{"formula": "monoclinic Cu₄Au₃Ga₂", "sg": "C2/m", "xc": "DFT (r2SCAN)", "free-carrier plasma energy without interband screening [eV]": 7.19, "minimum Drude plasma frequency over polarization directions [eV]": 6.74, "position of the lowest plasmon resonance [eV]": 12.67, "Q_LSP (−ε′/ε″) at 633 nm": 1.3, "opaque-surface solar absorptance α_sol [%]": 25, "luminous transmittance of a 10 nm thick film [%]": 36}
{"formula": "MgRu2Si2", "sg": "I4/mmm", "xc": "DFT (r2SCAN)", "free-carrier plasma energy without interband screening [eV]": 3.02, "minimum Drude plasma frequency over polarization directions [eV]": 2.50, "position of the lowest plasmon resonance [eV]": 21.09, "Q_LSP (−ε′/ε″) at 633 nm": 0.12, "opaque-surface solar absorptance α_sol [%]": 47, "luminous transmittance of a 10 nm thick film [%]": 24}
{"formula": "tetragonal Y₂Ni₄AsP₃", "sg": "P4̄m2", "xc": "DFT (r2SCAN)", "free-carrier plasma energy without interband screening [eV]": 3.97, "minimum Drude plasma frequency over polarization directions [eV]": 3.26, "position of the lowest plasmon resonance [eV]": 18.55, "opaque-surface solar absorptance α_sol [%]": 45, "luminous transmittance of a 10 nm thick film [%]": 27, "hyperbolic bandwidth [eV]": 0.00}
{"formula": "Sc3AgZn8", "sg": "P3m1", "xc": "DFT (r2SCAN)", "free-carrier plasma energy without interband screening [eV]": 2.85, "minimum Drude plasma frequency over polarization directions [eV]": 2.35, "position of the lowest plasmon resonance [eV]": 12.85, "Q_LSP (−ε′/ε″) at 633 nm": 0.50, "opaque-surface solar absorptance α_sol [%]": 38, "luminous transmittance of a 10 nm thick film [%]": 28}
{"formula": "cubic ScAu₂Sn", "sg": "Fm3̄m", "xc": "DFT (r2SCAN)", "free-carrier plasma energy without interband screening [eV]": 6.32, "position of the lowest plasmon resonance [eV]": 12.42, "Q_LSP (−ε′/ε″) at 633 nm": 0.59, "opaque-surface solar absorptance α_sol [%]": 33, "luminous transmittance of a 10 nm thick film [%]": 27, "⟨ε2^inter⟩ (800–2500 nm)": 35}
{"formula": "tetragonal YNi₂P₂", "sg": "I4/mmm", "xc": "DFT (r2SCAN)", "free-carrier plasma energy without interband screening [eV]": 4.25, "minimum Drude plasma frequency over polarization directions [eV]": 4.04, "position of the lowest plasmon resonance [eV]": 18.47, "opaque-surface solar absorptance α_sol [%]": 48, "luminous transmittance of a 10 nm thick film [%]": 32, "hyperbolic bandwidth [eV]": 0.00}
{"formula": "Y3PdGa3Ge2", "sg": "P-62m", "xc": "DFT (r2SCAN)", "free-carrier plasma energy without interband screening [eV]": 3.44, "position of the lowest plasmon resonance [eV]": 14.73, "opaque-surface solar absorptance α_sol [%]": 46, "luminous transmittance of a 10 nm thick film [%]": 20, "hyperbolic bandwidth [eV]": 0.00, "⟨ε2^inter⟩ (800–2500 nm)": 24}
{"formula": "Rb2AgPbF6", "sg": "Fm-3m", "xc": "DFT (r2SCAN)", "free-carrier plasma energy without interband screening [eV]": 2.34, "position of the lowest plasmon resonance [eV]": 1.91, "onset of interband transitions [eV]": 0.71, "optical transparency window width ΔE above the plasmon [eV]": 2.40, "opaque-surface solar absorptance α_sol [%]": 58, "luminous transmittance of a 10 nm thick film [%]": 99}
{"formula": "rhombohedral Y₄Ag₂InAl", "sg": "R3̄m", "xc": "DFT (r2SCAN)", "free-carrier plasma energy without interband screening [eV]": 2.75, "position of the lowest plasmon resonance [eV]": 5.02, "Q_LSP (−ε′/ε″) at 633 nm": 0.08, "opaque-surface solar absorptance α_sol [%]": 48, "luminous transmittance of a 10 nm thick film [%]": 32, "hyperbolic bandwidth [eV]": 0.00}
{"formula": "IrZn4", "sg": "Im-3m", "xc": "DFT (r2SCAN)", "free-carrier plasma energy without interband screening [eV]": 4.34, "position of the lowest plasmon resonance [eV]": 13.46, "opaque-surface solar absorptance α_sol [%]": 53, "luminous transmittance of a 10 nm thick film [%]": 38, "⟨ε2^inter⟩ (800–2500 nm)": 14}
{"formula": "monoclinic Y₆As₃P₂Te", "sg": "C2/m", "xc": "DFT (r2SCAN)", "free-carrier plasma energy without interband screening [eV]": 3.23, "minimum Drude plasma frequency over polarization directions [eV]": 3.07, "position of the lowest plasmon resonance [eV]": 0.96, "optical transparency window width ΔE above the plasmon [eV]": 0.46, "opaque-surface solar absorptance α_sol [%]": 65, "luminous transmittance of a 10 nm thick film [%]": 42}
{"formula": "Y6Mg5Sn", "sg": "Cmmm", "xc": "DFT (r2SCAN)", "free-carrier plasma energy without interband screening [eV]": 2.70, "minimum Drude plasma frequency over polarization directions [eV]": 2.36, "position of the lowest plasmon resonance [eV]": 11.92, "Q_LSP (−ε′/ε″) at 633 nm": 0.12, "opaque-surface solar absorptance α_sol [%]": 45, "luminous transmittance of a 10 nm thick film [%]": 27}
{"formula": "orthorhombic LaOsRhB₂", "sg": "F222", "xc": "DFT (r2SCAN)", "free-carrier plasma energy without interband screening [eV]": 2.88, "minimum Drude plasma frequency over polarization directions [eV]": 2.46, "position of the lowest plasmon resonance [eV]": 15.46, "opaque-surface solar absorptance α_sol [%]": 52, "luminous transmittance of a 10 nm thick film [%]": 24, "hyperbolic bandwidth [eV]": 0.00}
{"formula": "orthorhombic Ti₂AuN", "sg": "Cmcm", "xc": "DFT (r2SCAN)", "free-carrier plasma energy without interband screening [eV]": 2.99, "minimum Drude plasma frequency over polarization directions [eV]": 2.42, "position of the lowest plasmon resonance [eV]": 13.12, "opaque-surface solar absorptance α_sol [%]": 43, "luminous transmittance of a 10 nm thick film [%]": 22, "hyperbolic bandwidth [eV]": 0.00}
{"formula": "NaCl-type cerium phosphide", "xc": "r²SCAN+rVV10", "free-carrier plasma energy without interband screening [eV]": 2.11, "position of the lowest plasmon resonance [eV]": 11.13, "opaque-surface solar absorptance α_sol [%]": 65, "luminous transmittance of a 10 nm thick film [%]": 38, "⟨ε2^inter⟩ (800–2500 nm)": 6.2}
{"formula": "RuIr2", "sg": "P-3m1", "xc": "DFT (r2SCAN)", "free-carrier plasma energy without interband screening [eV]": 9.62, "minimum Drude plasma frequency over polarization directions [eV]": 8.51, "Q_LSP (−ε′/ε″) at 633 nm": 0.64, "opaque-surface solar absorptance α_sol [%]": 20, "luminous transmittance of a 10 nm thick film [%]": 8, "hyperbolic bandwidth [eV]": 0.00}